Calculated properties

La5Zn2Sn [#140], indium replacing zinc (In_Zn), 1 in 8; PBEsol; substitution energy: -0.6 eV
Au5Zn2 [C2/c], (001) surface, 11.0 Å film; GAM; DOS within ~0.2 eV of EF: 0.290 states/eV per atom
CdSnGe2O6 [#15]; HISS; theoretical energy gap: 2.5 eV
Rb2TcCl2Br4 [I4/mmm], (101) surface, 17.5 Å film; LDA; electron work function: 5.1 eV